DFT results

Calculations on orthorhombic La2Cu2Ga [Immm] with r2SCAN meta-GGA yield a plasma energy of 3.73 eV, an RMS Fermi velocity of 3.49 ×10⁵ m/s, a ρλ of 13.2 ×10⁻¹⁶ Ω m², a smallest intraband plasma frequency of 3.37 eV, a largest intraband plasma frequency of 4.27 eV and an electrical resistivity times electron mean free path (ρ·λ) for transport along the best axis of 10.1 ×10⁻¹⁶ Ω m².

With r2SCAN meta-GGA, we obtain for tetragonal MnNi4Pt4 [I4/mmm] a plasma energy of 5.28 eV, an RMS Fermi velocity of 4.33 ×10⁵ m/s, a ρλ of 9.68 ×10⁻¹⁶ Ω m², a smallest intraband plasma frequency of 5.23 eV, a largest intraband plasma frequency of 5.38 eV and an electrical resistivity times electron mean free path (ρ·λ) for transport along the best axis of 9.13 ×10⁻¹⁶ Ω m².

Calculations on tetragonal SrAu2Zn9 [I4_1/amd] with r2SCAN meta-GGA yield a plasma energy of 3.98 eV, an RMS Fermi velocity of 5.86 ×10⁵ m/s, a ρλ of 20.2 ×10⁻¹⁶ Ω m², a smallest intraband plasma frequency of 3.21 eV, a largest intraband plasma frequency of 4.32 eV and an electrical resistivity times electron mean free path (ρ·λ) for transport along the best axis of 17.7 ×10⁻¹⁶ Ω m².

Calculations on tetragonal Zr2TiCu [P4/mmm] with r2SCAN meta-GGA yield a plasma energy of 3.39 eV, an RMS Fermi velocity of 3.58 ×10⁵ m/s, a ρλ of 16.4 ×10⁻¹⁶ Ω m², a smallest intraband plasma frequency of 2.70 eV, a largest intraband plasma frequency of 3.69 eV and an electrical resistivity times electron mean free path (ρ·λ) for transport along the best axis of 13.8 ×10⁻¹⁶ Ω m².

With r2SCAN meta-GGA, we obtain for L21 MnCo2As a plasma energy of 4.96 eV, an RMS Fermi velocity of 6.28 ×10⁵ m/s, a ρλ of 13.4 ×10⁻¹⁶ Ω m² and a spin polarization of the current of 100 %.

Calculations on orthorhombic TiAu4Al [Cmmm] with r2SCAN meta-GGA yield a plasma energy of 3.50 eV, an RMS Fermi velocity of 6.07 ×10⁵ m/s, a ρλ of 26.2 ×10⁻¹⁶ Ω m², a smallest intraband plasma frequency of 3.00 eV, a largest intraband plasma frequency of 3.92 eV and an electrical resistivity times electron mean free path (ρ·λ) for transport along the best axis of 23.1 ×10⁻¹⁶ Ω m².

With r2SCAN meta-GGA, we obtain for rhombohedral Mo3N2 [R-3m] a plasma energy of 5.68 eV, an RMS Fermi velocity of 5.26 ×10⁵ m/s, a ρλ of 8.53 ×10⁻¹⁶ Ω m², a smallest intraband plasma frequency of 4.48 eV, a largest intraband plasma frequency of 6.20 eV and an electrical resistivity times electron mean free path (ρ·λ) for transport along the best axis of 7.47 ×10⁻¹⁶ Ω m².

With r2SCAN meta-GGA, we obtain for BaRhSi3 [I4mm] a plasma energy of 4.02 eV, an RMS Fermi velocity of 5.97 ×10⁵ m/s, a ρλ of 19.6 ×10⁻¹⁶ Ω m², a smallest intraband plasma frequency of 3.93 eV, a largest intraband plasma frequency of 4.19 eV and an electrical resistivity times electron mean free path (ρ·λ) for transport along the best axis of 18.5 ×10⁻¹⁶ Ω m².